DFT results

When CrNiIr2 (I4/mmm) is calculated with DFT (r2SCAN), the number of electrons in occupied 3d states per Cr atom is 5.0, the barycentre of the filled part of the Cr 3d band referenced to the Fermi energy is -2.40 eV, the number of electrons in occupied 3d states per Ni atom is 8.7, the barycentre of the filled part of the Ni 3d band referenced to the Fermi energy is -2.39 eV, the number of electrons in occupied 5d states per Ir atom is 7.9 and the barycentre of the filled part of the Ir 5d band referenced to the Fermi energy is -3.51 eV.